Simulation summary

Within rVV10, VNi2Se6 (space group C2/m) is found to have a net moment of 0.2 μB per atom.
MoPd (space group R-3m) was studied in OFR2, where its density of states within about 0.2 eV of the Fermi level equals 1.033 states/eV per atom, its mean Fermi velocity equals 5.414 10⁵ m/s and its energy relative to the Pmma structure equals 125.9 meV/atom.